At the HSE level, BiPtSb (0 0 1) (P213) (6.6 Å film) shows a calculated E_gap of 0.2 eV.

According to MS1, InScYZn (1 1 0) (F-43m) (5.0 Å film) has a calculated E_gap of 0.0 eV.

According to HSE12+SOC, Ir5Mo (0 1 0) (C2/m) (7.7 Å film) has a calculated E_gap of 0.0 eV.

At the HSE level, the (10-10) surface of NbNi3 (P63/mmc) (8.8 Å film) shows a calculated E_gap of 0.0 eV.

At the DD-PBE0 level, AcLaSe2Te2Tl2 (P2/m) shows a calculated E_gap of 2.0 eV.

According to GGA-PBEsol, sperrylite (platinum diarsenide) has a calculated E_gap of 0.2 eV. As measured, it has a band gap of 0.8 eV (polycrystal, thermal gap, approximate, sintered sample, from 700-1000 K data, resistivity vs temperature).

At the GLLB-SC level, a two-dimensional crystal of HHgI (P1) (1 layer) shows a calculated E_gap of 2.7 eV.

According to HSEsol, In2Sc3Se6 (C2/m) has a calculated E_gap of 0.0 eV.

At the DFT-LDA level, a sheet of ZrSnS4 shows a calculated E_gap of 0.2 eV.

At the HSE level, Al2As3In (0 1 0) (Cc) (6.2 Å film) shows a calculated E_gap of 1.1 eV.

According to HSE, Cd3K2P4Sn (0 1 0) (Cm) (8.6 Å film) has a calculated E_gap of 1.1 eV.

At the HSE level, ordered AlAs0.6Sb0.4 (0 1 0) (Imm2) (10.4 Å film) shows a calculated E_gap of 1.1 eV.